Crystal & Symmetry & System & Functional & Remark & Result \\
\hline
carbon (C) & Fd-3m, #227 & substitutional Co atom, charge 0, spin 1/2, about C2v symmetry, nucleus: C with 3 C at 1.48 to 1.52 Å and 1 Co at 1.73 Å, 1.73 Å from the atom with the most spin, mean of 2 alike & PBEsol on HSE06 geometries & - & isotropic ¹³C hyperfine coupling a 12.7 MHz; axial ¹³C hyperfine coupling b (A∥ = a + 2b) 18.3 MHz; net spin on the atom (in its Voronoi cell) 0.145 electrons \\
4H-SiC & P63mc & Re on Si's site, 4H polytype, charge +2, spin 1/2, on the quasi-cubic site of Si, about C1 symmetry, nucleus: C with 3 Si at 1.92 to 1.94 Å and 1 Re at 1.94 Å, 1.94 Å from the atom with the most spin & PBEsol on HSE06 geometries & - & isotropic ¹³C hyperfine coupling a -9.55 MHz; axial ¹³C hyperfine coupling b (A∥ = a + 2b) 3.47 MHz; net spin on the atom (in its Voronoi cell) 0.038 electrons \\
corundum (alumina) & - & substitutional C impurity at the O site complexed with a substitutional Si impurity at the Al site, charge 0, spin 1/2, about C1 symmetry, nucleus: C with 1 Si at 1.80 Å and 3 Al at 1.92 to 2.04 Å, part of the defect and with the most spin & DD-PBE0 on HSE06 geometries & - & isotropic ¹³C hyperfine coupling a 39.8 MHz; axial ¹³C hyperfine coupling b (A∥ = a + 2b) 66.2 MHz; net spin on the atom (in its Voronoi cell) 0.743 electrons \\
ordered Hf$_{0.5}$Zr$_{0.5}$O$_2$ & Pc, #7 & substitutional C impurity at the O site complexed with a substitutional Y impurity at the Zr site, polar orthorhombic phase, Hf and Zr in alternate (001) planes, charge 0, spin 1/2, on the O site with 2 Hf and 1 Zr at a mean 2.11 Å, about C1 symmetry, nucleus: C with 1 O at 1.42 Å, 2 Hf at 2.17 to 2.21 Å, 1 Y at 2.52 Å and 1 Zr at 2.73 Å, part of the defect and with the most spin & PBEsol on HSE06 geometries & this charge is never the stable one & isotropic ¹³C hyperfine coupling a 35.2 MHz; axial ¹³C hyperfine coupling b (A∥ = a + 2b) 54.0 MHz; net spin on the atom (in its Voronoi cell) 0.589 electrons \\
wurtzite aluminum nitride & - & substitutional C impurity at the N site complexed with a substitutional Zr impurity at the Al site, charge +1, spin 1/2, about C3v symmetry, nucleus: C with 3 Al at 1.97 Å and 1 Zr at 2.10 Å, part of the defect and with the most spin & r²SCAN on HSE06 geometries & in a test radical the isotropic part was over 25% off the all-electron value & isotropic ¹³C hyperfine coupling a 93.6 MHz; axial ¹³C hyperfine coupling b (A∥ = a + 2b) 60.0 MHz \\